Calculated properties

adlayer of tmm on Al/Ru-terminated RuAl(110), 1.01 nm² cell, tmm: trimethylenemethane
functional: rev-vdW-DF2
work function of the adsorbate-covered surface at 1.0 per nm²: 4.41 eV
layer-averaged Bader charge of the adsorbates at a surface density of 1.0 nm⁻²: -0.57 e
work function of the adsorbate-covered surface at 2.0 per nm²: 4.18 eV
layer-averaged Bader charge of the adsorbates at a surface density of 2.0 nm⁻²: -0.60 e
work function of the adsorbate-covered surface at 3.0 per nm²: 4.03 eV
layer-averaged Bader charge of the adsorbates at a surface density of 3.0 nm⁻²: -0.79 e

lone Ga adatom on suspended monolayer graphene with a Stone-Wales defect, adatom binding site, substrate supercell of 72 atoms
functional: r2SCAN+rVV10
work function Φ from the vacuum level on the atom's side: 3.95 eV

Au lattice-matched in-plane to an Re(0001) substrate, 3-layer film
functional: r2SCAN+rVV10
work function Φ: 5.38 eV
d$_{min}$(first layer–Re_sub): 2.87 Å
first-layer Bader charge per atom: -0.15 e
abs(μ$_{spin}$) per atom (Hirshfeld, top layer): 0.00 μB
d-band center (ε$_{d}$) of the topmost layer relative to E$_{F}$: -3.80 eV

pseudomorphic Pt film on the bare TiC(100) surface, 3-layer film
functional: r2SCAN+rVV10
work function Φ: 5.61 eV
d$_{min}$(first layer–C_sub): 1.99 Å
first-layer Bader charge per atom: -0.19 e
abs(μ$_{spin}$) per atom (Hirshfeld, top layer): 0.00 μB
d-band center (ε$_{d}$) of the topmost layer relative to E$_{F}$: -2.05 eV

NiSi (#62), freestanding 1.11 nm (001) film, 16 atomic layers thick, Si surface and Ni subsurface layers on each side, 0.59 Å apart before relaxation
functional: PBEsol on rescaled r2SCAN geometries
remark: this method missed its lab check on elements' work functions
work function: 4.51 eV

an adlayer of EtCp on Al/Ni-terminated NiAl(110), 1.64 nm² cell
functional: rev-vdW-DF2
remark: lies above a mixture of thinner and denser layers in rev-vdW-DF2
work function of the adsorbate-covered surface at 3.0 per nm²: 3.74 eV
layer-averaged Bader charge of the adsorbates at a surface density of 3.0 nm⁻²: -0.76 e

Mo (Im-3m), free-standing 0.63 nm thick (100) film, 4 atomic layers, with 10.1 H atoms/nm² adsorbed in an ordered layer on the top face
functional: RPBE on rescaled r2SCAN geometries
remark: this method missed its lab check on elements' work functions
mean work function φ (upper and lower surfaces): 4.10 eV

initially bare Cu(100), after adsorbing 7.9 Br per nm², 1.01 nm² cell
functional: RPBE//r2SCAN+rVV10
remark: r2SCAN+rVV10 missed its lab check on level shifts
work function Φ: 4.77 eV
work function change relative to the unmodified surface: 0.43 eV

one rhodium atom on free-standing graphene with a double vacancy whose 4 edge atoms are replaced by nitrogen, adatom binding site, substrate supercell of 70 atoms
functional: r2SCAN+rVV10
work function Φ from the vacuum level on the atom's side: 4.40 eV

Ta (#229), suspended 0.63 nm diameter [110]-oriented nanowire, periodic cell containing 8 atoms
functional: RPBE on rescaled r2SCAN geometries
remark: this method missed its lab check on elements' work functions
work function: 3.63 eV

adlayer of TiCp on Si-terminated C54-TiSi2(111), 1.82 nm² surface supercell
functional: rev-vdW-DF2
remark: a forced packing, past saturation
work function of the adsorbate-covered surface at 4.4 per nm²: 3.72 eV
layer-averaged Bader charge of the adsorbates at a surface density of 4.4 nm⁻²: 0.62 e

H adsorbed on clean W(110), coverage 14.2 nm⁻², surface unit cell of 0.85 nm²
functional: r2SCAN+rVV10
remark: this method missed its lab check on level shifts
work function Φ: 4.41 eV
work function change relative to the unmodified surface: -0.53 eV

(110) facet of CsCl-type RuSi, Ru/Si-terminated, with adsorbed CH, 0.97 nm² surface supercell
functional: rev-vdW-DF2
work function of the adsorbate-covered surface at 1.0 per nm²: 5.02 eV
layer-averaged Bader charge of the adsorbates at a surface density of 1.0 nm⁻²: -1.06 e
work function of the adsorbate-covered surface at 4.1 per nm²: 4.74 eV
layer-averaged Bader charge of the adsorbates at a surface density of 4.1 nm⁻²: -1.06 e
work function of the adsorbate-covered surface at 6.2 per nm²: 4.43 eV
layer-averaged Bader charge of the adsorbates at a surface density of 6.2 nm⁻²: -1.23 e

H adsorbed on clean Ir(100), coverage 13.6 nm⁻², surface unit cell of 1.18 nm²
functional: RPBE//r2SCAN+rVV10
remark: r2SCAN+rVV10 missed its lab check on level shifts
work function Φ: 5.33 eV
work function change relative to the unmodified surface: -0.07 eV

an adlayer of NH2 on Si-terminated NbSi2(10-12), 1.53 nm² cell
functional: rev-vdW-DF2
work function of the adsorbate-covered surface at 0.7 per nm²: 4.56 eV
layer-averaged Bader charge of the adsorbates at a surface density of 0.7 nm⁻²: -0.70 e
work function of the adsorbate-covered surface at 2.0 per nm²: 3.79 eV
layer-averaged Bader charge of the adsorbates at a surface density of 2.0 nm⁻²: -0.72 e
work function of the adsorbate-covered surface at 3.9 per nm²: 3.03 eV
layer-averaged Bader charge of the adsorbates at a surface density of 3.9 nm⁻²: -0.74 e

overlayer of atomic bromine on the Sc/Si-terminated (010) surface of ScSi (lattice parameters c < a < b), 1.16 nm² surface supercell
functional: rev-vdW-DF2
remark: at best metastable in rev-vdW-DF2; the program warned about an electronic state
work function of the adsorbate-covered surface at 9.5 per nm²: 5.62 eV
layer-averaged Bader charge of the adsorbates at a surface density of 9.5 nm⁻²: -0.55 e

I adatom layer on the Si-terminated (112) face of tetragonal-phase MoSi$_{2}$, 1.24 nm² surface supercell
functional: rev-vdW-DF2
work function of the adsorbate-covered surface at 0.8 per nm²: 4.85 eV
layer-averaged Bader charge of the adsorbates at a surface density of 0.8 nm⁻²: -0.46 e
work function of the adsorbate-covered surface at 1.6 per nm²: 5.05 eV
layer-averaged Bader charge of the adsorbates at a surface density of 1.6 nm⁻²: -0.45 e
work function of the adsorbate-covered surface at 3.2 per nm²: 5.29 eV
layer-averaged Bader charge of the adsorbates at a surface density of 3.2 nm⁻²: -0.43 e

initially bare Al(100), after adsorbing 0.8 O per nm², 1.27 nm² cell
functional: RPBE//r2SCAN+rVV10
remark: a rebuilt layer, which a real surface needn't reach; r2SCAN+rVV10 missed its lab check on level shifts
work function Φ: 4.11 eV
work function change relative to the unmodified surface: -0.12 eV

an adlayer of NH on Ni(111), 0.85 nm² cell
functional: rev-vdW-DF2
remark: the surface itself rearranges; lies above a mixture of thinner and denser layers in rev-vdW-DF2
work function of the adsorbate-covered surface at 10.6 per nm²: 2.84 eV
layer-averaged Bader charge of the adsorbates at a surface density of 10.6 nm⁻²: -0.62 e

V lattice-matched in-plane to an Ni(100) substrate, 2-layer film
functional: r2SCAN+rVV10
work function Φ: 5.25 eV
d$_{min}$(first layer–Ni_sub): 2.57 Å
first-layer Bader charge per atom: 0.47 e
abs(μ$_{spin}$) per atom (Hirshfeld, top layer): 0.15 μB
d-band center (ε$_{d}$) of the topmost layer relative to E$_{F}$: 0.76 eV

NH$_{2}$(ads) on CoAl(110), mixed Al–Co termination, 0.91 nm² surface supercell
functional: rev-vdW-DF2
remark: the surface itself rearranges; at best metastable in rev-vdW-DF2
work function of the adsorbate-covered surface at 14.3 per nm²: 3.17 eV
layer-averaged Bader charge of the adsorbates at a surface density of 14.3 nm⁻²: -0.68 e
work function of the adsorbate-covered surface at 15.4 per nm²: 2.93 eV
layer-averaged Bader charge of the adsorbates at a surface density of 15.4 nm⁻²: -0.65 e

Pt (#225), freestanding 0.45 nm (111) film, 2 ML thick
functional: r2SCAN on rescaled PBEsol geometries
remark: this method missed its lab check on elements' work functions
work function: 5.66 eV

RhSi (Pnma), free-standing 0.75 nm diameter [010] nanowire, 10 atoms per repeat, as Rh5Si5
functional: r²SCAN
remark: this method missed its lab check on elements' work functions; magnetic here, unlike the bulk, perhaps spuriously
work function: 4.29 eV

pseudomorphic Ti on W(110), 3 monolayers
functional: r2SCAN+rVV10
work function Φ: 4.16 eV
d$_{min}$(first layer–W_sub): 2.76 Å
abs(μ$_{spin}$) per atom (Hirshfeld, top layer): 1.55 μB
d-band center (ε$_{d}$) of the topmost layer relative to E$_{F}$: 1.37 eV